Q: What does rev-vdW-DF2 give for adsorbed Cl atom on the Si-terminated (011) surface of IrSi (cell axes b < a < c) carrying 12.7 preadsorbed F per nm² (cell cross-section 1.57 nm^2) (remark: the surface itself rearranges; the layer rearranges into a lower form than its reference; an adsorbed state may be short-lived; the search may have missed a lower arrangement of the layer; may include a further rebuilding of the surface; the layer is metastable)?
A: The smallest bond length between Cl of the adsorbate and Si of the surface is 2.20 Å and the smallest bond length between Cl of the adsorbate and Ir of the surface is 2.44 Å.